Simulation summary

With GGA-PBEsol, we obtain for trigonal KTlTiF<sub>6</sub> [P3m1] a hole conductivity effective mass (directional harmonic mean) of 1.980 m₀, a polycrystalline shear modulus in the Voigt-Reuss-Hill approximation of 10.46 GPa, an isotropic Young's modulus in the Voigt–Reuss–Hill (VRH) scheme of 28.09 GPa, an ω<sub>max</sub>(Γ) of the simulation cell of 582.3 1/cm, a K<sub>2</sub>TiF<sub>6</sub>–Tl<sub>2</sub>TiF<sub>6</sub> mixing energy (P-3m1 endmembers as reference) of 3.514 meV atom⁻¹ and a Poisson's ratio (Voigt–Reuss–Hill average) of 0.342.